Computed values

Ti3Mo2Zn [P4/mmm], (101) surface, 9.0 Å film by AM05 (remark: doubtful: it includes the strain energy of another functional's geometry) => γ$_{surf}$ 2.59 J/m²
Sc$_{4}$Au$_{2}$AgGa(11$\bar{2}$0) surface [No. 166], 11.9 Å film by vdW-DF2 (remark: doubtful: it includes the strain energy of another functional's geometry) => γ$_{surf}$ 0.89 J/m²
SrPd$_{2}$Al(010) surface [No. 59], 3.4 Å film by PET-MAD-S 1.6 (machine-learned potential) => γ$_{surf}$ 1.31 J/m²
Sr$_{5}$O$_{4}$(001) surface [No. 87], 10.4 Å film by DFT (r2SCAN) => γ$_{surf}$ 0.41 J/m²
TaRhP(010) surface [No. 62], 5.6 Å film by r2SCAN+SOC (remark: doubtful: it includes the strain energy of another functional's geometry) => γ$_{surf}$ 2.23 J/m²
TaCo [Cmcm], (010) surface, 4.1 Å film by SOGGA (remark: doubtful: it includes the strain energy of another functional's geometry) => γ$_{surf}$ 3.22 J/m²
La$_{2}$O(110) surface [No. 123], 5.1 Å film by DFT (r2SCAN) => γ$_{surf}$ 0.69 J/m²
Ba$_{3}$Au(11$\bar{2}$0) surface [No. 166], 13.8 Å film by PET-OMAD-S (machine-learned potential) => γ$_{surf}$ 0.31 J/m²
SnGe$_{7}$C$_{2}$(100) surface [No. 119], 7.4 Å film by hybrid DFT (HSE06) (remark: doubtful: it includes the strain energy of another functional's geometry) => γ$_{surf}$ 0.76 J/m²
Y$_{2}$Cu$_{2}$Ga(110) surface [No. 65], 11.6 Å film by PET-OMat-S (machine-learned potential) => γ$_{surf}$ 1.18 J/m²
MnFe$_{5}$Co$_{2}$(010) surface [No. 35], 7.9 Å film by MACE-MPA-0 (machine-learned potential) => γ$_{surf}$ 2.38 J/m²
cadmium diarsenide(001) surface [No. 92], 20.6 Å film by r2SCAN+D3(BJ) => γ$_{surf}$ 0.48 J/m²
In2AlPSb2 [I-4m2], (100) surface, 4.4 Å film by DFT (LDA) (remark: doubtful: it includes the strain energy of another functional's geometry) => γ$_{surf}$ 0.54 J/m²
PdRhSe$_{3}$(10$\bar{1}$0) surface [No. 148], 5.5 Å film by DFT (PBEsol) => γ$_{surf}$ 0.80 J/m²
Ir$_{2}$Sn$_{3}$(010) surface [No. 15], 12.0 Å film by hybrid DFT (HSE06) (remark: doubtful: it includes the strain energy of another functional's geometry) => γ$_{surf}$ 1.13 J/m²
AgBiSF$_{2}$(100) surface [No. 63], 3.8 Å film by r2SCAN+SOC (remark: doubtful: it includes the strain energy of another functional's geometry) => γ$_{surf}$ 0.19 J/m²